Computed values

With transition-state theory on HSE06-D3(BJ)//r2SCAN+rVV10, we obtain for the etch step (*Ge)2(*SiF)GeF + HF(g) → (*Ge)(*SiF)GeF2 + *GeH (HF breaking the Ge-Ge back bond) on Si0.5Ge0.5(100)-(2×1), with one F on each dimer atom (1.22 nm² cell) (remark: r2SCAN+rVV10 missed its lab check on barriers; one random arrangement of the alloy) a common logarithm of the reaction frequency per free site in s⁻¹ at 25 °C, gas supplied at 1 Torr of -19.2, a common logarithm of the reaction frequency per free site in s⁻¹ at 250 °C, gas supplied at 1 Torr of -9.8, a common logarithm of the reaction frequency per free site in s⁻¹ at 600 °C, gas supplied at 1 Torr of -4.6, a log10 of the kinetic constant in s⁻¹ for the adsorbed molecule passing over the barrier at 25 °C of -16.5, a log10 of the kinetic constant in s⁻¹ for the adsorbed molecule passing over the barrier at 250 °C of -4.0 and a log10 of the kinetic constant in s⁻¹ for the adsorbed molecule passing over the barrier at 600 °C of 2.6.

With DFT (r2SCAN), we obtain for an O atom (bonded to 2 In and 2 Ga; 3.43 Å from the defect) at interstitial H (charge +1; as a hydroxyl; nearest metals In at 2.5 Å, Ga at 2.6 Å, Ga at 2.7 Å, Zn at 2.7 Å and In at 3.0 Å) in amorphous-phase InGaZnO4 (remark: such values missed their lab check; a learned potential made the glass) a C_Q(¹⁷O) of -2.23 MHz and a quadrupolar asymmetry of 0.49.

Calculations on W(C2H5)Cl4(ads) → WCl4(ads) + C2H5(ads) on W(110) with harmonic transition-state theory on optB88-vdW//rev-vdW-DF2 (remark: the same calculation in rev-vdW-DF2 missed its lab check on barriers; only an estimate, as no saddle converged) yield a lg(k_fwd/s⁻¹) at 200 °C of 8.6, a lg(k_fwd/s⁻¹) at 300 °C of 9.3, a lg(k_fwd/s⁻¹) at 400 °C of 9.8 and a log10 of the reverse reaction rate per site in s⁻¹ at unit coverages and 300 °C of 4.4.

With DD-r2SCAN, we obtain for interstitial C in monoclinic HfO2 (P21/c) (net spin 1 μB at charge -3 and 0 μB at charge -4, in a metastable form at charge -4) (remark: one charge is never the lowest (negative U); the same atoms are lower as another defect; such barriers missed their lab check, and real ones can be far lower) a height of the crossing point above the initial-state minimum in the configuration coordinate diagram, electron capture at q = -3 of 0.02 eV and a Marcus barrier for conduction-band electron capture by the -3 charge state of 0.00 eV.